{"compound": "orthorhombic CaCl₂", "space_group": "Pnnm, no. 58", "experiment": "formation enthalpy = -795 kJ/mol, or -2.7464 eV/atom (hydrophilite, 298 K)", "method": "PET-OMat-S+D3(BJ) (machine-learned potential)", "formation energy [eV per atom]": -2.7}